When TaIrZn2 (F-43m) is calculated with HSEsol, the theoretical largest spacing between adjacent energy levels near the Fermi level is 0.452 eV and the theoretical energy separation between the highest filled and lowest empty states is 0.452 eV. When a neutral Lu vacancy (site 1 of 2) in Lu$_2$ScAlO$_6$ (R3, rhombohedral) (supercell of 40 atoms) is calculated with LDA, the theoretical largest spacing between adjacent energy levels near the Fermi level is 4.079 eV and the theoretical energy separation between the highest filled and lowest empty states is 0.000 eV.